With r²SCAN+rVV10, we obtain for Rb2Tl2In [Fmm2] an E$_{form}$ of -0.2 eV per atom. Calculations on Li$_2$BO [P$\bar{3}$m1] with PBE yield an E$_{form}$ of -1.1 eV per atom. With r2SCAN, we obtain for Cu$_2$Ca [P6/mmm] an E$_{form}$ of -0.1 eV per atom. Calculations on InBaLiAs$_2$ [I$\bar{4}$m2] with r²SCAN+rVV10 yield an E$_{form}$ of -1.0 eV per atom. With r²SCAN+rVV10, we obtain for InCu$_3$I$_6$ [P$\bar{3}$1m] an E$_{form}$ of -0.3 eV per atom. With HSE06, we obtain for KRa2Nb3O10 [Cmcm] an E$_{form}$ of -2.8 eV per atom. Calculations on Ni3Sb [Pmmn] with PBE yield an E$_{form}$ of -0.1 eV per atom. Measurements on it find a formation enthalpy of -75.3 kJ/mol (δ). Calculations on BeZn$_2$MgTe$_4$ [Pmn2$_1$] with r²SCAN+rVV10 yield an E$_{form}$ of -0.6 eV per atom. Calculations on ThRhH5 [Pmc21] with r2SCAN yield an E$_{form}$ of -0.4 eV per atom. With r2SCAN, we obtain for Mn2VN4 [Fd-3m] an E$_{form}$ of -0.6 eV per atom. With r2SCAN, we obtain for FeMgP [P$\bar{6}$2m] an E$_{form}$ of -0.4 eV per atom. Calculations on SbPO$_4$ (antimony orthophosphate) [P2$_1$/m] with r²SCAN+U yield an E$_{form}$ of -2.1 eV per atom. With r2SCAN, we obtain for AlVN2 [P63/mmc] an E$_{form}$ of -1.4 eV per atom. Calculations on AlB$_2$ (aluminium diboride) [R3m] with PBE yield an E$_{form}$ of 0.0 eV per atom. Measurements on AlB2 (hexagonal, P6/mmm) find a formation enthalpy of -67 kJ/mol, or -0.231 eV/atom. Calculations on perovskite RbMnF3 [Pm-3m] with r²SCANh yield an E$_{form}$ of -3.1 eV per atom. With PBE, we obtain for As2O3 [P21/c] an E$_{form}$ of -1.2 eV per atom. When As4O6 (octahedral, Fd-3m) is measured, the formation enthalpy is -314 kcal/mol (298 K). Calculations on Sr3Al2Ge2 [Immm] with PBE yield an E$_{form}$ of -0.5 eV per atom. With PBE, we obtain for WB (tungsten monoboride) [P$\bar{6}$m2] (ISPIN = 1) an E$_{form}$ of 0.1 eV per atom. When WB (α, tetragonal Bg α-MoB-type, I41/amd) is measured, the formation enthalpy is -63 kJ/mol (298 K). Calculations on GaCoU [P$\bar{6}$2m] with PBE yield an E$_{form}$ of -0.3 eV per atom. With r²SCAN+U, we obtain for Fe$_2$O$_3$ (iron sesquioxide) [Cm] an E$_{form}$ of -1.6 eV per atom. In the lab, Fe2O3 (R-3c) shows a formation enthalpy of -825.5 kJ/mol (298 K). With r2SCAN, we obtain for Cu$_2$Ba$_4$S$_3$ [P$\bar{3}$m1] an E$_{form}$ of -1.6 eV per atom. Calculations on FeGd$_6$Te$_2$ [P$\bar{6}$2m] with r2SCAN yield an E$_{form}$ of -0.7 eV per atom. Calculations on CaRhSb [P213] with r2SCAN yield an E$_{form}$ of -0.8 eV per atom. Calculations on Ni$_2$NbMg$_2$As$_3$ [Imm2] with r2SCAN yield an E$_{form}$ of -0.5 eV per atom.